compound, symmetry, method, bulk modulus in the random-phase approximation [GPa]
tetragonal LaNb2Os2 intermetallic, "I4/mmm, tetragonal", the RPA on the bulk modulus (on r²SCAN's orbitals), 169
cubic yttrium aluminum nitride (YAl3N4), "P-43m, cubic", the RPA on the bulk modulus (on r²SCAN's orbitals), 164.5